hydroxylated m-HfO<sub>2</sub>(001) with 7.6 bridging OH per nm², reaction O-H* + O-AlMe(OiPr)* → (O)2Al(OiPr)* + CH4 (later ligand exchange; following O-H* + AlMe2(OiPr) → O-AlMe(OiPr)* + CH4; the grafted Al is bonded to two O and one OH of the surface), simulation cell of area 1.06 nm² by r2SCAN+rVV10 -> TS bond length of the new H-C bond 1.37 angstrom, TS bond length of the scissile O-H bond 1.25 angstrom, TS bond length of the scissile Al-C bond 2.14 angstrom, lower bound on the imaginary frequency of the transition state 1150 1/cm
α-cristobalite SiO2(101) with 4.9 single silanols per nm², reaction Mg-O-H* + ZnEt2 → Mg-O-ZnEt* + C2H6 (next cycle's ligand exchange; following O-H* + MgCp2 → O-Mg(C5H5)* + CpH and then O-Mg(C5H5)* + H2O → O-Mg(OH)* + CpH; the grafted Mg is bonded to two O and one OH of the surface), 1.63 nm² cell by r2SCAN+rVV10 (remark: other bonds change too; the starting surface has a lower form) -> TS bond length of the new H-C bond 1.50 angstrom, TS bond length of the new Zn-O bond 2.68 angstrom, TS bond length of the scissile O-H bond 1.18 angstrom, TS bond length of the scissile Zn-C bond 2.11 angstrom, lower bound on the imaginary frequency of the transition state 774 1/cm